First-principles data

[r²SCAN] CaHgO2 (calcium mercury oxide) in R-3m, rhombohedral, (01-12) facet: ionization potential = 5.44 eV
[r²SCAN] (001)-oriented LuOI surface in P4/nmm, tetragonal: ionization potential = 6.41 eV
[r²SCAN] Zn3Ta2O8 (zinc tantalum oxide) in C2/c, monoclinic, (110) facet: ionization potential = 7.49 eV
[r²SCAN] Ni3V2O8 (nickel vanadium oxide) in P21/c, monoclinic, (100) facet: ionization potential = 7.23 eV
[r²SCAN] (001)-oriented Sn4GeO5 surface in P4/n, tetragonal: ionization potential = 4.56 eV
[r²SCAN] thortveitite-type Sc2Ge2O7 in C2/m, (110) surface: ionization potential = 7.68 eV
[r²SCAN] Ba2GaTaO6 (barium gallium tantalum oxide) in P-3m1, trigonal, (11-20) facet: ionization potential = 6.20 eV
[r²SCAN] SrBi2O4 in C2/m, (100) surface: ionization potential = 4.88 eV
[r2SCAN+rVV10] (201)-oriented Sr2ZnGe2OSe6 surface in P-421m, tetragonal: ionization potential = 5.44 eV
[r²SCAN] Ti2Co2SnTe in I-42d, (110) surface, no spin: ionization potential = 4.29 eV
[r2SCAN+rVV10] (11-20)-oriented Zn3Se2S surface in P3m1, trigonal: ionization potential = 6.05 eV
[r²SCAN] AlTaO4 in C2/m, (001) surface: ionization potential = 7.15 eV